Calculations on Cs5KS6 (cesium potassium sulfide) (Amm2) with HSE06 hybrid DFT yield a calculated bandgap energy of 2.60 eV.
Calculations on a (100)-oriented surface of Ru2CuAl3 intermetallic (P4/nmm) (6.3 Å thin film) with v2-sregTM yield a DOS within ~0.2 eV of E_F of 0.487 states/eV per atom.
Calculations on a neutral O vacancy (site 1 of 8) in BaSr3Zr4O12 (Pm) (40-atom cell) with HISS yield a calculated maximum gap around the Fermi energy of 4.290 eV and a calculated energy of the lowest unoccupied state relative to the highest occupied state of 1.673 eV.
Calculations on GaGeO3 (P-31m) with DFT-LDA yield a hole conductivity effective mass (directional harmonic mean) of 0.874 m_0.
With v2-sregTM, we obtain for a neutral Nb vacancy in Hf2Nb2CN3 (P4/mmm) (32-atom cell) a DOS within ~0.4 eV of E_F of 0.338 states/eV per atom.
With HISS, we obtain for YMoO3 (Pnma) (remark: not the ground state) a calculated bandgap energy of 2.75 eV.
With GGA-PBEsol, we obtain for TiNbIr2Co2 intermetallic (Amm2) a calculated bandgap energy of 0.00 eV.
With SevenNet-l3i5 (machine-learned potential), we obtain for a Fe dopant on a Co site (Fe_Co) in Rh7Co intermetallic (Fm-3m) (1 of 4 replaced) (remark: not the ground state) a substitution energy E_sub of 0.03 eV.